With PBEsol, we obtain for hafnium thallium boride (Hf5Tl2B8) (P-6m2, no. 187) a bulk modulus of 175 GPa.